{"formula": "bare TiN(100) surface", "case": "reaction [CH3O3S]* + Mo(CO)6 → [CH3O3S]Mo(CO)5* + CO at a full inhibitor layer of methanesulfonic acid (bound by MeSO3H → CH3SO3* + ½ H2; 5.6 per nm²), 1.78 nm² slab cell, gas phase at 10 Pa", "xc": "transition-state theory on r2SCAN+rVV10", "remark": "not checked against measurements; with estimated vibrations", "log10 of the net rate per site in s⁻¹, ignoring competing reactions (150 °C)": -15.4, "log10 of the net rate per site in s⁻¹, ignoring competing reactions (250 °C)": -12.9, "log10 of the net rate per site in s⁻¹, ignoring competing reactions (350 °C)": -11.1}
{"formula": "HfO₂(1̄11) (monoclinic, hydroxylated, terminal OH 2.3/nm², bridging OH 2.3/nm²)", "case": "reaction [C6H5N]H* + Hf(NMe2)4 → [C6H5N]Hf(NMe2)3* + HNMe2 (Hf(NMe2)4 = tetrakis(dimethylamido)hafnium) at a full inhibitor layer of aniline (bound by aniline + OH* → C6H6N* + H2O; 4.6 per nm²), less one molecule per cell,, 1.31 nm² slab cell, gas phase at 10 Pa", "xc": "transition-state theory on HSE06-D3(BJ)//r2SCAN+rVV10", "remark": "not checked against measurements; from a constrained structure, not a true saddle; the final products' energy is unknown; with estimated vibrations", "log10 of the net rate per site in s⁻¹, ignoring competing reactions (150 °C)": -48.3, "log10 of the net rate per site in s⁻¹, ignoring competing reactions (250 °C)": -40.7, "log10 of the net rate per site in s⁻¹, ignoring competing reactions (350 °C)": -35.6}
{"formula": "pristine Cu(111)", "case": "reaction C8H17S* + H2O → OctSH + OH* at a full inhibitor layer of 1-octanethiol (bound by OctSH → C8H17S* + ½ H2; 6.1 per nm²), 1.48 nm² slab cell, gas phase at 10 Pa", "xc": "transition-state theory on rev-vdW-DF2//r2SCAN+rVV10", "remark": "r2SCAN+rVV10 missed its lab check on layers' densities and losses; a higher saddle may lie on the way; a lower path may exist", "log10 of the net rate per site in s⁻¹, ignoring competing reactions (150 °C)": -16.8, "log10 of the net rate per site in s⁻¹, ignoring competing reactions (250 °C)": -11.8, "log10 of the net rate per site in s⁻¹, ignoring competing reactions (350 °C)": -8.8, "log10 of the net rate per site in s⁻¹, ignoring competing reactions (450 °C)": -7.2}
{"formula": "pristine W(110)", "case": "reaction MoF6 → MoF5* + F* at a full inhibitor layer of ethanol (bound by EtOH → C2H5O* + ½ H2; 6.7 per nm²), 1.48 nm² slab cell, gas phase at 10 Pa", "xc": "transition-state theory on r2SCAN+rVV10", "remark": "not checked against measurements; from a constrained structure, not a true saddle; the adsorbed precursor is ionized, so this holds only at about one per cell; the rate leaves out the wait in a deeper state, so may be far too fast; the top may be a constrained point on the way into the layer; with estimated vibrations", "log10 of the net rate per site in s⁻¹, ignoring competing reactions (250 °C)": 4.2, "log10 of the net rate per site in s⁻¹, ignoring competing reactions (400 °C)": 4.1, "log10 of the net rate per site in s⁻¹, ignoring competing reactions (550 °C)": 4.1}